Calculated properties

m-zirconium oxide, F_O–N_O pair, charge +1, spin 1/2, on the O site with 3 Zr at a mean 2.09 Å and the O site with 3 Zr at a mean 2.09 Å, about C1 symmetry, nucleus: Zr with 6 O at 2.06 to 2.30 Å and 1 N at 2.15 Å, 2.15 Å from the atom with the most spin
functional: PBEsol on HSE06 geometries
remark: this charge is never the stable one; the isotropic part is numerically unsure by about 3 MHz; the isotropic part lacks core polarization
⁹¹Zr isotropic hyperfine coupling constant: 11.6 MHz